Calculated properties

clean C54-TiSi2(001), surface Ti atom (bonded to H and 8 Si; 0.1 Å above the adsorbate-free surface's top heavy atom) beside intact adsorbed SiH4, adsorbed at an areal density of 0.64/nm² by r²SCAN ΔSCF on r²SCAN+rVV10 geometries (remark: its lab check passed, but had no case like this; the thin slab distorts; the surface is metastable, as it has a lower form; its calibration, in a metal, may not carry over) → Ti 2p3/2 core-electron binding energy (CEBE) from E_F on a scale anchored to one measured line 453.95 eV
bare TiN(100), surface Ti atom (bonded to 5 N, and to Co of the adsorbate; 0.1 Å below the adsorbate-free surface's top heavy atom) beside intact adsorbed CoCp(CO)2, coverage 0.86 per nm² by PBEsol ΔSCF on r²SCAN+rVV10 geometries (remark: its lab check passed, but had no case like this; partly dissociated, with a bond stretched by over 18%; its calibration, in a metal, may not carry over) → Ti 2p3/2 core-electron binding energy (CEBE) from E_F on a scale anchored to one measured line 454.89 eV